Simulation summary

1. rhombohedral VS2 (vanadium disulfide) (R-3m): r2SCAN+rVV10 interband ε_2 at 0.5 eV 29, interband ε_2 at 0.75 eV 22, interband ε_2 at 1 eV 26, interband ε_2 at 1.25 eV 19, interband ε_2 at 1.5 eV 10, interband ε_2 at 2 eV 16
2. trigonal Ca2In6Sn (P-3m1): r²SCAN (remark: elastically unstable) mass density 5.97 g/cm³
3. 6H-perovskite Ba3BiO9Ru2, 99Ru nuclear gamma resonance (NGR) spectrum: r²SCAN Ru Mössbauer isomer shift with respect to ruthenium metal -0.12 mm/s, Ru quadrupole coupling constant -0.75 mm/s, electric field gradient (EFG) V_zz at ruthenium nuclei -9.69 ×10²¹ V/m², asymmetry parameter η of the Ru EFG tensor 0.11
4. tetragonal CaCu4P3 (P4/mmm): r²SCAN Ca 3d projected DOS at the Fermi level (states/eV per Ca atom) 0.11, Cu 3d projected DOS at the Fermi level (states/eV per Cu atom) 0.16, P 3p projected DOS at the Fermi level (states/eV per P atom) 0.40
5. tetragonal MnOSbSm (P4/nmm): r²SCAN bulk modulus K 70 GPa
6. Y2(CO3)2(C2O4)·2H2O (Cmcm): r2SCAN+rVV10 electric field gradient (EFG) V_zz at yttrium nuclei 2.85 ×10²¹ V/m², asymmetry parameter η of the Y EFG tensor 0.32, electric field gradient (EFG) V_zz at hydrogen nuclei 3.55 ×10²¹ V/m², asymmetry parameter η of the H EFG tensor 0.14, magnitude of the H quadrupole coupling constant 0.245 MHz, highest H NQR frequency 0.192 MHz
7. Sr2PdSn2 (C2/m): r²SCAN electric field gradient (EFG) V_zz at palladium nuclei 5.35 ×10²¹ V/m², asymmetry parameter η of the Pd EFG tensor 0.22, magnitude of the Pd quadrupole coupling constant 85.4 MHz, highest Pd NQR frequency 25.4 MHz
8. TaW4 (I4/m): r²SCAN elastic tensor component C11 482 GPa, elastic tensor component C12 211 GPa, elastic tensor component C13 193 GPa, elastic tensor component C33 505 GPa, elastic tensor component C44 126 GPa, elastic tensor component C66 144 GPa
9. tetragonal CoIn2Pt9 (P4/mmm): r²SCAN (remark: metallic, and in good metals electrons carry most of the heat) bulk-to-shear modulus ratio 3.23, longitudinal wave speed c_L 4.20 km s⁻¹, shear sound velocity 1.97 km s⁻¹, v_m 2.22 km s⁻¹, Debye temp. 264 K, minimum lattice thermal conductivity 0.72 W m-1 K-1
10. hexagonal DyNiSn (P-62m): r²SCAN Re(ε) at 633 nm -0.30, imaginary part of the dielectric constant at a wavelength of 633 nm 24
11. tetragonal AlGa2Sc5 (I4/mcm): r²SCAN magnetic moment per atom 0.10 μ_B/atom
12. Ag2CdPdCl6 (P1): r2SCAN+rVV10 first-neighbor distance r(Pd–Cl) 2.32 Å, first-neighbor distance r(Cd–Cl) 2.48 Å, first-neighbor distance r(Ag–Cl) 2.57 Å
13. tetragonal Nb5Pt4Ru (P4/mmm): r²SCAN Re(ε) at 633 nm -6.4, imaginary part of the dielectric constant at a wavelength of 633 nm 34
14. tetragonal AuCu2PSe4 (I-42m): r²SCAN band center ε_4p − E_VBM of occupied Se states -4.15 eV
15. trigonal B2FO4Sb (P32): r2SCAN shifted to the HSE06 gap direct optical absorption onset E_onset at 1 μm⁻¹ 5.72 eV, computed absorption edge offset above E_g 0.05 eV, direct optical absorption onset E_onset at 10 μm⁻¹ 5.88 eV, 589 nm absorption coefficient due to k-conserving transitions 0.00 per μm, theoretical maximum power conversion efficiency of a 0.5 μm thick solar cell from direct absorption 0.0 %
16. orthorhombic GeRhTb (Pnma): r²SCAN elastic tensor component C11 203 GPa, elastic tensor component C12 73.2 GPa, elastic tensor component C13 91.6 GPa, elastic tensor component C22 212 GPa, elastic tensor component C23 116 GPa, elastic tensor component C33 171 GPa
17. alpha-molybdenum trichloride: r2SCAN+U+rVV10 effective mass of electrons at an angle of 8° to [101] 4.3 m₀, effective electron mass in the b direction 8.1 m₀, effective mass of electrons at an angle of 8° to [10−1] 20 m₀
18. rhombohedral K4PuSe8Y3 (R-3m): r2SCAN+rVV10 shifted to the HSE06 gap zero-frequency electronic refractive index 2.20, ion-clamped dielectric constant 4.83, real part of the complex refractive index at 589 nm 2.31, static electronic birefringence 0.136, optical anisotropy Δn (589 nm) 0.195, direct optical absorption onset E_onset at 1 μm⁻¹ 2.53 eV
19. RbCaIrH6 (F-43m): r²SCAN highest H NQR frequency 0.061 MHz
20. hexagonal CaGe3Rh6Si (P-6m2): r²SCAN reflectivity at 450 nm 49 %, reflectivity at 550 nm 54 %, reflectivity at 633 nm 55 %, reflectivity at 650 nm 55 %
21. Hf5Sn3N (P63/mcm): r²SCAN electric field gradient (EFG) V_zz at tin nuclei -14.9 ×10²¹ V/m², asymmetry parameter η of the Sn EFG tensor 0.77, electric field gradient (EFG) V_zz at nitrogen nuclei -1.21 ×10²¹ V/m², asymmetry parameter η of the N EFG tensor 0.00, magnitude of the N quadrupole coupling constant 0.599 MHz, highest N NQR frequency 0.450 MHz
22. orthorhombic Al4Ga3Zn (Pmna): r²SCAN mean Zn Bader volume 15.9 Å³, mean Ga Bader volume 18.5 Å³, mean Al Bader volume 14.6 Å³
23. Cu3Si (Pmmn): r²SCAN elastic tensor component C44 67.3 GPa, elastic tensor component C55 59.7 GPa, elastic tensor component C66 70.8 GPa
24. orthorhombic Fr2PoSe2 (Cmc21): r2SCAN+rVV10 mean Bader charge on francium atoms 0.78 e, mean Bader charge on polonium atoms 0.32 e, mean Bader charge on selenium atoms -0.94 e